{"formula": "In4As3N", "sg": "P-43m, cubic", "xc": "PBEsol", "remark": "doubtful: differences from other cells or methods may come from unequal k-meshes, smearings or other settings", "bulk modulus K [GPa]": 67}
{"formula": "ScAl3O6", "sg": "R3, rhombohedral", "xc": "MACE-MPA-0 (machine-learned potential)", "bulk modulus K [GPa]": 159}
{"formula": "FeCoB2", "sg": "P21/m, monoclinic", "xc": "PET-OMat-S (machine-learned potential)", "bulk modulus K [GPa]": 270}
{"formula": "Sr2InPO6", "sg": "Fm-3m, cubic", "xc": "SevenNet-0 (machine-learned potential)", "bulk modulus K [GPa]": 156}